Calculated properties

Q: What does vdW-DF-C09 give for a (110) slab of Y2ZnAl [No. 225] (12.6 Å film) (remark: doubtful: it includes the strain energy of another functional's geometry)?
A: The surface formation energy is 1.53 J/m².

Task: estimate the DFT-r2SCAN result for Ti substituting for Mo in Ta4Mo2RuCo [R-3m] (1 in 8).
Answer: unit-cell parameter a 4.480 Å, c 21.96 Å, average distance from the dopant site to its 8 nearest neighbors 2.771 Å and change in average atomic volume 0.172 %

Task: estimate the rVV10 result for a sheet of DySI [Pmmn] (1 layer) (remark: not the ground state; doubtful: the cells may be in different spin or electronic states, so their differences needn't come from the stated change).
Answer: energy of cleavage 0.24 J/m²

Q: What does PET-OMat-S (machine-learned potential) give for a neutral vacant P site in Nb2CP MAX phase (32-atom cell, from the pure elements)?
A: The defect formation energy is 1.93 eV.

Task: estimate the PET-OMat-S (machine-learned potential) result for SrCaMg4Ag8 [No. 123].
Answer: GH 20.12 GPa, E_Hill 53.71 GPa, largest normal-mode wavenumber at the simulation cell's Brillouin-zone center 334.0 cm⁻¹, mixing energy relative to CaMg2Ag4 and SrMg2Ag4 in the I4/mmm structure 1.384 meV atom⁻¹, ν (Hill average) 0.335 and polycrystalline longitudinal elastic wave velocity vl 3.665 km s⁻¹

Q: What does DFT-PBEsol give for a neutral vacant O site (next to 2 In, 1 Mg and 1 Zn) in MgZnIn4O8 [No. 160] (28-atom cell, from the pure elements)?
A: The defect formation energy is 4.12 eV.

Q: What does DFT-PBEsol give for a Te-on-Se substitution in stannite Cu2HgSnSe4 (1 in 16)?
A: The computed occupied-unoccupied gap is 0.000 eV.

Q: What does DFT-PBEsol give for a neutral Te antisite on the Pb site in langasite-type Pb3Mn3P2TeO14 (46-atom cell, from the pure elements) (remark: not the ground state)?
A: The defect formation energy is 2.44 eV.

Task: estimate the DFT-HSE06 result for a (11-20) slab of WCo [No. 166] (8.0 Å film).
Answer: vacuum work function 4.14 eV

Q: What does DFT-PBEsol give for a (11-20) slab of Pb2CdSnSe4 [No. 160] (4.2 Å film)?
A: The EA is 3.49 eV.

Task: estimate the SevenNet-l3i5 (machine-learned potential) result for W6P5N [No. 189].
Answer: formation energy from the elements -0.30 eV/atom

Q: What does DFT-r2SCAN give for a (001) slab of Nb2Ni7 [No. 12] (17.6 Å film)?
A: The mean NN distance is 2.394 Å, the film thickness t from the outermost nuclear positions is 15.85 Å and the minimum interatomic distance is 2.269 Å.

Task: estimate the DFT-PBEsol result for a (001)-oriented film of Au3Cu2 (about 13 Å thick ({111} on the underlying tetragonal axes), with Pd for the outermost Au).
Answer: mean NN distance 2.579 Å, thickness excluding van der Waals radii 11.85 Å and nearest-neighbour separation between a substitutional atom and the host film 2.498 Å

Q: What does rVV10 give for a 2D form of HfZrS3Se [No. 12] (5 layers)?
A: The conduction-band effective mass is 0.40 m₀.

Task: estimate the r²SCAN+SOC result for a neutral Rh-on-In antisite (site 3 of 3) in Ca2RhIn8 [P4/mmm] (33-atom cell).
Answer: density of states within about 0.4 eV of the Fermi energy 0.412 states/eV per atom

Q: What does rVV10 give for a neutral vacant Se site (site 4 of 4) in WTiMo2Se8 [No. 44] (24-atom cell)?
A: The density of states within about 0.4 eV of the Fermi energy is 0.240 states/eV per atom.

Task: estimate the r²SCAN+SOC result for Hf3ZrV4C6N2 [No. 6] (remark: doubtful: it includes the strain energy of another functional's geometry).
Answer: formation energy from the elements -1.01 eV/atom

Task: estimate the DFT-r2SCAN result for Ca substituting for Sr in SrPtCu4 [P-6m2] (1 in 6).
Answer: density of states within about 0.4 eV of the Fermi energy 0.274 states/eV per atom

Q: What does DFT-HSE06 give for the (010) surface of Ag5Al [Cmmm] (18.1 Å film)?
A: The vacuum work function is 4.10 eV.

Task: estimate the r²SCAN-L result for thallium hexafluorogermanate [No. 225] (remark: doubtful: it includes the strain energy of another functional's geometry).
Answer: formation energy from the elements -2.35 eV/atom

Q: What does HSEsol give for a (100) slab of In2PAs [No. 29] (7.3 Å film)?
A: The computed band-gap energy is 1.89 eV.

Task: estimate the MS1 result for a neutral Sc antisite on the K site in KScSeTe [No. 160] (28-atom cell, from the pure elements) (remark: doubtful: it includes the strain energy of another functional's geometry).
Answer: defect formation energy 2.00 eV

Task: estimate the r²SCAN+D3(BJ) result for a 2D form of Ta2CSb2 [No. 166] (2 layers) (remark: doubtful).
Answer: energy of cleavage 0.45 J/m²

Q: What does MACE-MPA-0 (machine-learned potential) give for Ca3PdGa3Ge2 [No. 189]?
A: The bulk modulus B0 is 53 GPa.